Calculated properties

When a Ni interstitial in B1 magnesium oxide is calculated with DD-RSH-CAM, the spectral width of the emission at T = 300 K (e⁻ capture, initial q = +2) is 0.88 eV.

We ran HSE06 on Cl incorporated on the O sublattice in scheelite-type calcium molybdate (remark: further charges may be stable) and found that its PL band width W(300 K) for hole capture by the 0 state is 0.71 eV.

When Se incorporated on the Br sublattice in Hg₂As₃Br (C2/c) is calculated with r2SCAN+rVV10 with HSE06 band edges, the spectral width of the emission at T = 300 K (e⁻ capture, initial q = 0) is 0.21 eV.

We ran r2SCAN with HSE06 band edges on Zn incorporated on the Li sublattice in Li₂Mg₂(SO₄)₃ (Pbcn) (remark: further charges may be stable) and found that its PL band width W(300 K) for hole capture by the -1 state is 0.79 eV.

We ran r2SCAN+rVV10 with HSE06 band edges on Se on As's site in InAsSe3 (Cmc21) (remark: further charges may be stable) and found that its PL band width W(300 K) for hole capture by the -1 state is 0.28 eV.

When a Li vacancy defect in Li₄InAsO₆ (C2) (site 2a at 0 0.29 0) is calculated with r2SCAN with HSE06 band edges (remark: further charges may be stable), the spectral width of the emission at T = 300 K (e⁻ capture, initial q = 0) is 0.80 eV.

We ran r2SCAN with HSE06 band edges on a Ga interstitial in Sr₅Ga₆O₁₄ (P2₁/c) (remark: further charges may be stable) and found that its spectral width of the emission at T = 300 K (e⁻ capture, initial q = +2) is 0.75 eV.

We ran r2SCAN with HSE06 band edges on Si incorporated on the Al sublattice in strontium thioaluminate (SrAl₂S₄) (Fddd) (site 32h at 0.12 0.26 0.75) (remark: further charges may be stable) and found that its PL band width W(300 K) for hole capture by the -1 state is 0.74 eV.

When an Y vacancy defect in NaYRuH₆ (F4̄3m) is calculated with r2SCAN with HSE06 band edges (remark: further charges may be stable), the PL band width W(300 K) for hole capture by the -3 state is 0.40 eV.

When an In interstitial in indium niobate (InNbO₄) (C2/m) is calculated with r2SCAN with HSE06 band edges (remark: further charges may be stable), the spectral width of the emission at T = 300 K (e⁻ capture, initial q = +2) is 0.67 eV.

We ran r2SCAN with HSE06 band edges on a Cd-on-As antisite in chalcopyrite cadmium silicon arsenide (I4̄2d) and found that its PL band width W(300 K) for hole capture by the 0 state is 0.25 eV.

When Cr incorporated on the Sn sublattice in Ca₂TiSnSi₂O₁₀ (P1̄) is calculated with r2SCAN with HSE06 band edges, the PL band width W(300 K) for hole capture by the -1 state is 0.73 eV.